Calculated properties

revTPSS gives Pb4SO3 (space group P-43m) an E_f of -0.7 eV atom⁻¹.

MACE-MPA-0 (machine-learned potential) predicts that Fe3U2Ge (space group P63/mmc, no. 194) has an E_f of -0.3 eV atom⁻¹.

r²SCAN+rVV10 gives Pb2CdMgO4 (space group Pmm2, no. 25) (remark: doubtful: it includes the strain energy of another functional's geometry) an E_f of -1.5 eV atom⁻¹.

DFT-PBEsol gives IrSr3O6 (space group Fm-3m, no. 225) (remark: doubtful) an E_f of -2.0 eV atom⁻¹.

DFT-r2SCAN gives W3VCrN5 (space group R3m) (remark: not the ground state) an E_f of -0.4 eV atom⁻¹.

DFT-HSE06 gives Mg2Pd5P2 (space group P4/mmm) an E_f of -0.8 eV atom⁻¹.

DFT (LDA) predicts that Al5LiIr6 (space group Cmmm, no. 65) (remark: doubtful: it includes the strain energy of another functional's geometry) has an E_f of -0.9 eV atom⁻¹.

Experimentally, Ta2C (P-3m1) has a formation enthalpy of -51 kcal/mol (298 K). TPSS gives α-Ta2C (space group P-3m1) (remark: doubtful: it includes the strain energy of another functional's geometry) an E_f of -0.7 eV atom⁻¹.